Computed values

CaCu2In (Pmma), (001) surface, 14.3 Å film
functional: PBEsol
γ_surf: 0.74 J/m2

nickel(110) slab, 6.1 Å thick film
functional: r2SCAN
remark: doubtful: it includes the strain energy of another functional's geometry
γ_surf: 2.54 J/m2
measured: Ni (Fm-3m): mean surface energy 1.81 J/m² (solid at melting point)

praseodymium oxytelluride(100) slab (I4/mmm, no. 139), 4.0 Å thick film
functional: PBEsol
γ_surf: 0.76 J/m2

ullmannite-type IrBiTe(001) slab, 13.0 Å thick film
functional: r2SCAN
γ_surf: 0.90 J/m2

NiAgF2 (nickel silver fluoride) (R-3m, no. 166), (11-20) surface plane, 8.7 Å thick film
functional: AM05
remark: doubtful: it includes the strain energy of another functional's geometry
γ_surf: 0.62 J/m2

YBiO3 (R-3), (0001) surface, 9.8 Å film
functional: PBEsol
γ_surf: 0.85 J/m2

MgYAl (P63/mmc), (10-10) surface, 4.4 Å film
functional: HSEsol
remark: doubtful: it includes the strain energy of another functional's geometry
γ_surf: 1.51 J/m2

FeZn intermetallic (P4/mmm, no. 123), (110) surface plane, 5.4 Å thick film
functional: HSE06
remark: doubtful: it includes the strain energy of another functional's geometry
γ_surf: 1.57 J/m2

LaMnRuP2 (lanthanum manganese ruthenium phosphide) (I-4m2, no. 119), (100) surface plane, 4.0 Å thick film
functional: HSE06
remark: doubtful: it includes the strain energy of another functional's geometry
γ_surf: 1.25 J/m2

Sc6Ge2PTe3(010) slab (C2/m, no. 12), 11.8 Å thick film
functional: PET-OMAD-S (machine-learned potential)
γ_surf: 1.28 J/m2

RhPt2Al3 (P4/mmm), (110) surface, 6.2 Å film
functional: PBEsol
γ_surf: 1.70 J/m2

MgPtAs (magnesium platinum arsenide) (F-43m, no. 216), (110) surface plane, 6.4 Å thick film
functional: r2SCAN+SOC
remark: doubtful: it includes the strain energy of another functional's geometry
γ_surf: 1.01 J/m2

Ni6ZnGa8 intermetallic (R-3, no. 148), (0001) surface plane, 9.7 Å thick film
functional: r2SCAN+rVV10
remark: doubtful: it includes the strain energy of another functional's geometry
γ_surf: 1.79 J/m2

ordered Hf0.25Ti1.75N(010) slab (Imm2, no. 44), 6.9 Å thick film
functional: MACE-MPA-0 (machine-learned potential)
γ_surf: 2.21 J/m2

VPt3 (P21/m), (001) surface, 8.9 Å film
functional: PBEsol
γ_surf: 2.09 J/m2

ZrNb2CN2 (P-3m1), (10-10) surface, 10.9 Å film
functional: r2SCAN
γ_surf: 2.31 J/m2